First-principles data

## orthorhombic Na₇B₃N₃Cl₇ [Pmm2]
DD-RSH-CAM results
calculated DD-RSH-CAM E_g(min. direct) − E_g(fundamental): 0.00 eV

## B1 lithium chloride
DD-RSH-CAM results
calculated DD-RSH-CAM E_g(min. direct) − E_g(fundamental): 0.00 eV

## rhombohedral LiGeBr₃ [R3̄]
DD-RSH-CAM with spin-orbit coupling results
calculated DD-RSH-CAM E_g(min. direct) − E_g(fundamental): 0.00 eV

## rhombohedral ZnAlAsSe [R3m]
DD-RSH-CAM with spin-orbit coupling results
calculated DD-RSH-CAM E_g(min. direct) − E_g(fundamental): 0.00 eV

## Tl2BeCl4 [Pnma]
DD-RSH-CAM with spin-orbit coupling results
calculated DD-RSH-CAM E_g(min. direct) − E_g(fundamental): 0.04 eV

## Na4MgGe2Se6 [C2]
DD-RSH-CAM with spin-orbit coupling results
calculated DD-RSH-CAM E_g(min. direct) − E_g(fundamental): 0.10 eV

## MgI [P-3m1]
DD-RSH-CAM with spin-orbit coupling results
calculated DD-RSH-CAM E_g(min. direct) − E_g(fundamental): 0.46 eV

## rhombohedral CaPb(BO₃)₂ [R3̄]
DD-RSH-CAM with spin-orbit coupling results
calculated DD-RSH-CAM E_g(min. direct) − E_g(fundamental): 0.62 eV